Formula  Symmetry  Method  Calculated band gap [eV]
B1 lithium hydride  -  PBE  2.98
In2AlSb2As  Imm2  r2SCAN+D3(BJ)  0.51